DFT results

When the Al_Cu× defect in Al3 Cu2 Ir1 in P4/mmm (24-atom cell) is calculated with r²SCAN, the density of states within about 0.4 eV of the Fermi level is 0.288 states/eV per atom. When the V_La× defect in ordered LaAg₂In₀.₅Ga₁.₅ in P4̄m2 (30-atom cell) is calculated with r²SCAN+D3(BJ)-ATM, the density of states within about 0.4 eV of the Fermi level is 0.523 states/eV per atom. We ran PBEsol on Ba2 Pd4 Sb3 Sc1 in P4̄m2 and found that its density of states within about 0.4 eV of the Fermi level is 0.561 states/eV per atom. When Ta substituting for Y (13-fold site) in Y4Ir3Au in P4/mmm (6.25% Ta) is calculated with r²SCAN, the density of states within about 0.4 eV of the Fermi level is 0.523 states/eV per atom. When the Cl_Se defect in Se2 Te4 Zr3 in P3̄m1 (1 in 8) is calculated with rVV10, the density of states within about 0.4 eV of the Fermi level is 0.401 states/eV per atom. When Sn1 Ta1 Ti2 in P4₂/mmc is calculated with r²SCAN, the density of states within about 0.4 eV of the Fermi level is 1.324 states/eV per atom. We ran AM05 on the Cu_Pt defect in A15 V₃Pt in Pm3̄n (1 in 8) and found that its density of states within about 0.4 eV of the Fermi level is 1.246 states/eV per atom. When Ga substituting for Si (9-fold site) in Zr5Si3 in Fmmm (1 in 12) is calculated with r²SCAN+D3(BJ)-ATM+SOC, the density of states within about 0.4 eV of the Fermi level is 0.893 states/eV per atom. We ran GFN1-xTB (tight binding) on the Bi_Pt defect (site 1 of 2) in Pt4 Se10 Ti1 in P3̄m1 (1 in 12) and found that its density of states within about 0.4 eV of the Fermi level is 0.619 states/eV per atom. When S6 Sn2 Ti1 in P3̄1m is calculated with rev-vdW-DF2, the density of states within about 0.4 eV of the Fermi level is 0.275 states/eV per atom and the highest zone-centre vibration of the computed cell is 323.8 cm⁻¹. When Mo1 Nb3 W3 in Cm is calculated with HISS, the density of states within about 0.4 eV of the Fermi level is 0.528 states/eV per atom. We ran HISS on Pt9 Sc1 Sn2 in P4/mmm and found that its density of states within about 0.4 eV of the Fermi level is 0.371 states/eV per atom.